Substitutional B on the Si site in beta-silicon carbide was studied in HSE06 hybrid DFT, where its displacement of the B atom from the lattice site (charge 0) equals 0.30 Å.